Simulation summary

Compound, Symmetry, System, Functional, Remark, Result
TaN, "P6̄2m, No. 189", "ε-phase, shear on the (011̄0) plane in the [21̄1̄0] direction, all other stresses relaxed", DFT-r2SCAN, -, modulus of rigidity at low strain 173 GPa
interstitial Ga near the a-SiO₂/a-InGaZnO₄ interface (model 2), -, "depth of 2.3 Å in amorphous SiO₂ from interface 2, 5 O neighbor(s) in charge state +3, 1 O neighbor(s) in charge state +1", DFT-HSE06, one site in one model; its depth differs with its charge; this method missed its lab check, "isotropic Ga-69 hyperfine coupling constant of the atom with the largest spin density, charge state +2 6110.4 MHz"
rutile GeO₂, "P4₂/mnm, No. 136", "substitutional Ag on the Ge site, charge -1, spin 1, about D2h symmetry, nucleus: Ge with 6 O at 1.82 to 1.93 Å, 2.91 Å from the atom with the most spin, mean of 2 alike", DFT-HSE06, the isotropic part lacks core polarization, "principal HFCC A(⁷³Ge), smallest in magnitude 5.12 MHz; ⁷³Ge A-tensor principal component (second largest in magnitude) 5.26 MHz; ⁷³Ge principal hyperfine coupling constant (largest in magnitude) 5.37 MHz"
zinc-blende AlAs, F-43m, "vacancy of As, net spin 1 μB at charge 0 and 0 μB at charge -1", DFT-r2SCAN, one charge is never the lowest (negative U); such values missed their lab check, "PL FWHM (0 K, hole capture, initial charge -1) 0.20 eV"
non-crystalline InGaZnO₄, -, "In atom (neighbours O at 2.09, 2.17, 2.25, 2.26 and 2.50 Å; nearest metal Zn at 3.22 Å; 2.15 Å from the defect) with the most spin in its sphere at an O vacancy with one H 4.1 Å away (charge 0; as H on metal; the missing O was bonded to 2 In, 1 Ga and 1 Zn; the metals nearest to the vacant site are In at 1.9 Å, In at 2.1 Å, Zn at 2.2 Å, Ga at 3.3 Å and Ga at 3.4 Å)", LAK on r2SCAN geometries, a learned potential made the glass; it may ionize in a larger cell; this form is never the stable one in HSE06, s-orbital spin population in the atom's PAW sphere 0.125 electrons; on-site p spin magnetisation within the PAW radius 0.083 electrons; d-projected spin population within the atomic PAW sphere 0.002 electrons
SiO₂, "P3₁21, No. 152", "brittle cleavage parallel to the (011̄1) crystallographic plane, alpha-quartz lattice, cleavage through a 0.94 Å gap between atomic planes, exposing oxygen on both faces", DFT-r2SCAN, "the indices depend on the axes' setting, which may be turned 180° about c from the usual one", decohesion stress at 1.4 Å opening without atomic relaxation 20.5 GPa; decohesion stress at 1.9 Å opening without atomic relaxation 7.92 GPa; decohesion stress at 2.6 Å opening without atomic relaxation 2.37 GPa; decohesion stress at 3.6 Å opening without atomic relaxation 0.29 GPa
"Ba,Ta-codoped polar orthorhombic Hf₀.₅Zr₀.₅O₂ (Pca2₁) with 3.12% Ba and 6.25% Ta on the cation sites", -, "zero pressure, single Zr₁₅Hf₁₄Ta₂BaO₆₄ SQS realization, uniform (no nucleation or domain walls) switching via Pbcm with through-plane O displacement past the cations", r2SCAN+rVV10, -, average anion displacement relative to the cations 0.691 Å; Z* of an anion averaged over its travel -2.03 e
"m-HfO₂(001), bare and reconstructed, then with O replaced by 2 F at 0.9 per nm²", -, "recoil ejection of F from the surface, outermost F atom with 2 F-Hf bonds to the surface, 8.717 eV recoil along the outward surface normal, 1.06 nm² cell, 0 K, single trajectory", r2SCAN molecular dynamics, the fragment may still share charge with the slab where its flight was stopped, maximum attractive force on the departing F atom 3.38 eV/Å; outward normal displacement of F at peak force 0.72 Å; outgoing angle θ_out measured from the normal as the F gets clear of the surface 16 deg; lateral translational energy of F upon detachment from the surface 0.17 eV; kinetic energy in the slab upon escape of the fluorine atom 0.35 eV; maximum displacement magnitude among slab atoms when the F recoil has just cleared the surface 0.50 Å
Pd_4 on fully CH₃-terminated Si(111) (one CH₃ on each top Si atom), -, "lowest-energy structure found, unreacted with the surface", HSE06+D3(BJ)//r2SCAN+rVV10, the same calculation in r2SCAN+rVV10 missed its lab check; may include a change of the surface itself; an atom lies within the surface; the lowest form lies wholly beneath the top layer; the flat form isn't level, energy released per atom when isolated adatoms aggregate into the cluster (positive if exothermic) 0.32 eV
intermediate of the gas-phase ligand exchange Sc(Me-amd)Cp2 + SiH2Cl2 → ScCp2Cl + SiH2ClN(C(CH3)(NCH3))(CH3), -, "singlet, with both the old and the new bonds; Me-amd: N,N'-dimethylacetamidinate", r2SCAN-D4//ωB97X-D3(BJ), not checked against measurements, "H(298 K) − ΣH(free reactants, 298 K) 0.1 kJ mol⁻¹"
"fluorinated wurtzite ZnO(101̄0) slab, 11.9 F per nm²", -, "surface Zn atom (bonded to O and 2 F, and to Cl of the adsorbate; 1.3 Å below the adsorbate-free surface's top heavy atom) beside reacted SiCl4 (split into Cl3Si (on O) and Cl (on Zn)), coverage = 0.75/nm2", PBEsol ΔSCF on r2SCAN+rVV10 geometries, "its lab check passed, but had no case like this; the surface is metastable, as it has a lower form; other products may be lower", XPS chemical shift of Zn 2p3/2 from the substrate component 0.67 eV
rearranged bare C54-TiSi₂(001) carrying 0.6 adsorbed N per nm², -, surface unit cell of 1.57 nm², RPBE//r2SCAN+rVV10, "a rebuilt layer, which a real surface needn't reach", Φ 4.34 eV; ΔWF vs. unmodified surface 0.04 eV
amorphous In-Ga-Zn oxide (In:Ga:Zn = 2:3:1), -, "In atom (bonded to 4 O at 2.04 to 2.17 Å), defect-free, quenched sample 3", DFT-r2SCAN, "such values missed their lab check, which had only other elements; a learned potential made the glass", indium-115 quadrupolar coupling C_Q -355 MHz; quadrupole asymmetry parameter η 0.31
Al2O3 on 4H-SiC(0001), -, O atom (bonded to 3 Al at 1.75 to 1.94 Å; 3.4 Å from the defect's centre; 5.0 Å into the amorphous Al2O3 from the interface at the C face (000-1) of 4H-SiC) at an O vacancy (charge 0; 5.3 Å into the amorphous Al2O3 from the interface at the C face (000-1) of 4H-SiC) in a stack, r2SCAN ΔSCF on HSE06 geometries, atoms' shifts narrowly missed their lab check; one small model of the interface, O 1s core-level shift relative to the same atom in the defect-free structure -0.46 eV
gas-phase dissociative ionization e⁻ + NbCl₅(thf) → NbCl₄(thf)⁺ + Cl + 2 e⁻, -, thf: tetrahydrofuran, B2GP-PLYP-D3(BJ)//ωB97X-D3(BJ), not checked against measurements, 0 K thermochemical threshold energy 9.97 eV
4H-SiC, -, "complex formed by substitutional Mg on the Si site and substitutional Sc on the Si site, 4H polytype, charge -1, spin 1, on the hexagonal site of Si and the quasi-cubic site of Si, about C1 symmetry, nucleus: C with 3 Si at 1.82 to 1.84 Å and 1 Mg at 2.06 Å, 3.24 Å from the atom with the most spin", DFT-HSE06, the ground state is unsure, principal ¹³C hyperfine coupling constant of smallest magnitude 2.01 MHz; intermediate-magnitude principal value of the ¹³C hyperfine tensor 2.69 MHz; largest-magnitude principal value of the ¹³C hyperfine tensor 22.4 MHz; core spin-polarisation contribution to the ¹³C Fermi contact term -7.85 MHz
gas-phase dissociative ionization e⁻ + BH(iPr)2 → B(iPr)2⁺ + H + 2 e⁻, -, -, PBE0-D3(BJ)//ωB97X-D3(BJ), not checked against measurements, 0 K thermochemical threshold energy 9.95 eV
amorphous In-Ga-Zn oxide (In:Ga:Zn = 5:1:3), -, "In atom (neighbours O at 2.12, 2.12, 2.16, 2.19, 2.33 and 2.46 Å; nearest metal Zn at 3.23 Å; 3.67 Å from the defect) at interstitial H (charge +1; as a hydroxyl; nearest metals Ga at 2.3 Å, In at 2.5 Å, Ga at 2.8 Å, In at 2.9 Å and Zn at 3.0 Å)", LAK ΔSCF on r2SCAN geometries, "not checked against measurements; a learned potential made the glass; includes a lasting rearrangement of the glass; without the cell's charged background, about 0.2 eV higher per unit of positive charge", In 3d BE shift vs. mean In BE of the defect-free film -0.19 eV
"TiO₂:Ga,Mo (rutile, 2 Ga_Ti + 1 Mo_Ti in 16 f.u.)", -, "single-domain Cm phase, lowest-energy configuration sampled, clamped at its stress-free lattice, 0 K, parent rutile axes ordered a ≤ b", DFT-PBEsol, "the same calculation in r2SCAN+rVV10 missed its lab check; functionals disagree on whether it's polar; the cell is polar, so this may be a frozen ferroelectric's response; undoped rutile TiO2 comes out much too soft", average static permittivity ⟨ε_s⟩ 332; static ε_r (E ∥ a) 318; static ε_r along b 318; c-axis static dielectric constant 360
BCl₃ on clean TiC(100), -, "molecular adsorption, coverage 0.82 nm⁻²", rev-vdW-DF2, the same calculation in r2SCAN+rVV10 missed its lab check, binding energy to the surface (negative if bound) -1.78 eV
the reaction AlCl2I* → AlClI* + Cl* on Al/Cu-terminated θ-CuAl2(101), -, -, rev-vdW-DF2, this method missed its lab check, "forward barrier E_a,fwd, referenced to the adsorbed reactant 0.08 eV; apparent activation energy relative to the gas-phase reactant -1.62 eV"
isolated SnO₂(001) slab of 2 cation planes built from the α-PbO₂-like Pbcn phase, -, "indexed with a = 4.7 Å, b = 5.7 Å, c = 5.2 Å, no adsorbates", one-shot HSE06 on r2SCAN+rVV10 orbitals and geometries, "not checked against measurements; the film left that phase as it relaxed, and what it became depends on the search; the k-mesh can miss a band edge", energy from the valence band maximum to the vacuum level (average of both surfaces) 8.50 eV; electron affinity averaged over both surfaces 6.01 eV; calculated bandgap energy (counting any surface states) 2.49 eV
glassy CaMgSi₂O₆, -, "reaction Si-O + NH3 → Si-NH2 + H-O of one molecule with one Si-O bond, bond with the minimum transition-state energy among those sampled", r2SCAN+rVV10, "barely checked against measurements; a learned potential made the glass; probably about 0.2 eV too low, to judge by coupled cluster on molecules; the search is unsure in glasses with a metal; includes the molecule's move from another atom, where it may react more easily", E_a (from the molecule's lowest state next to the bond) 0.60 eV
Ir(MeCp)(chd) adsorbed on Ir(100), -, "chd: 1,3-cyclohexadiene", optB88-vdW//rev-vdW-DF2, "the same calculation in rev-vdW-DF2 missed its lab check; an adsorbate's ring lies on the surface, and has nearly left its metal", "ΔE_ads (negative for stable adsorption) -4.53 eV; formation energy with Ir(s), CH₄(g) and H₂(g) as reference states 9.06 eV"